First-principles data

compound	symmetry	case	theory	remark	Hf-177 isotropic HFCC [MHz]	¹⁷⁷Hf anisotropic hyperfine parameter b (A∥ = a + 2b) [MHz]
polar orthorhombic HfO2	Pca2_1	complex formed by yttrium replacing hafnium and tantalum replacing hafnium, charge -1, spin 1/2, about C1 symmetry, nucleus: Hf with 7 O at 2.04 to 2.24 Å, 3.47 Å from the atom with the most spin	PBEsol on HSE06 geometries	hardly checked against measurements for such a metal; the electron may be partly the host's own; the isotropic part lacks core polarization	9.30	-0.30